Calculated properties

## 2×1-reconstructed Si(001), otherwise H-terminated, reaction PH3(g) → PH2* + H* (dissociative adsorption) at the two atoms of one dimer (bare Si and bare Si), 2.36 nm² supercell
transition-state theory on RPBE//r2SCAN+rVV10 results
remark: r2SCAN+rVV10 missed its lab check on barriers
log10 of the gas-surface reaction rate in s⁻¹ per free site at a reactant gas pressure of 1 Torr and 400 °C: 2.0
log10 of the gas-surface reaction rate in s⁻¹ per free site at a reactant gas pressure of 1 Torr and 600 °C: 2.1
log10 of the gas-surface reaction rate in s⁻¹ per free site at a reactant gas pressure of 1 Torr and 800 °C: 2.3
log10 of the gas-surface reaction rate in s⁻¹ per free site at a reactant gas pressure of 1 Torr and 1000 °C: 2.4
log10 of the rate constant in s⁻¹ from the adsorbed state at 400 °C: 8.8
log10 of the rate constant in s⁻¹ from the adsorbed state at 600 °C: 9.7

## hydroxylated α-cristobalite SiO2(101) with 4.9 single silanols per nm², etch step (*O)3Si(OH) + HBr(g) → (*O)3SiBr + H2O(g) (HBr replacing OH), 1.63 nm² supercell
transition-state theory on rev-vdW-DF2//r2SCAN+rVV10 results
remark: r2SCAN+rVV10 missed its lab check on barriers
log10 of the rate of passing over the activation barrier in s⁻¹ per available site, gas reactant at 1 Torr, 25 °C: -11.4
log10 of the rate of passing over the activation barrier in s⁻¹ per available site, gas reactant at 1 Torr, 250 °C: -5.5
log10 of the rate of passing over the activation barrier in s⁻¹ per available site, gas reactant at 1 Torr, 600 °C: -2.3
log10 of the rate constant (s⁻¹) from the adsorbed state at 25 °C: -6.6
log10 of the rate constant (s⁻¹) from the adsorbed state at 250 °C: 1.7
log10 of the rate constant (s⁻¹) from the adsorbed state at 600 °C: 6.1